DFT results

Crystal; Symmetry; System; Method; Remark; Result
Os; P6_3/mmc; freestanding 1.78 nm thick membrane with (11-20) surface orientation, made, conduction along [0001] at 300 K, 13 atomic planes thick; RPBE on rescaled r²SCAN geometries; "not checked against measurements; the relaxation wasn't fully converged; functionals differ widely on its moments"; "ballistic conductance per unit width 22.9 G₀/nm; conductance per unit cross-section in the ballistic limit 0.989 ×10¹⁵ S/m²; bulk-normalized ballistic conductance per area 0.699; (σ/τ)/(σ/τ)_bulk at equal constant τ 0.409; percentage of ballistic conductance carried by majority-spin electrons 49 %"
gaseous GeClBr3; -; name: tribromochlorogermane; CCSD(T)//ωB97X-D3(BJ); -; ionization energy without geometry relaxation 10.94 eV